Calculated properties

## clean (110) facet of W, reaction SiH3(NiPr2) → SiH2(NiPr2)* + H* (SiH3(NiPr2) = (diisopropylamino)silane) at a full inhibitor layer of aniline (bound by aniline → C6H6N* + ½ H2; 2.0 per nm²), slab cell with a surface area of 1.48 nm²
rev-vdW-DF2//r²SCAN+rVV10 results
remark: not checked against measurements
apparent activation energy relative to the separated reactants: -3.18 eV
transition-state energy relative to the adsorbed state: 0.02 eV
reaction energy from the separated reactants to the adsorbed products: -3.53 eV

## amorphous SiO2 with 4.1 OH per nm², reaction O-H* + HfI4 → O-HfI3* + HI at a full inhibitor layer of trimethoxy(propyl)silane (bound by Si(nPr)(OMe)3 + H* → SiC5H13O2* + CH4O; 2.8 per nm²), less one molecule per cell,, 1.45 nm² cell
rev-vdW-DF2//r²SCAN+rVV10 results
remark: not checked against measurements; one patch of a glass that a learned potential made; the slab has a lower form
apparent activation energy relative to the separated reactants: -0.45 eV
transition-state energy relative to the adsorbed state: 0.65 eV
change in transition-state energy due to the inhibitor (inhibited − uninhibited, most favorable site on each): 0.14 eV
reaction energy from the separated reactants to the adsorbed products: -0.82 eV
ΔE_rxn (separated reactants → separated products): -0.53 eV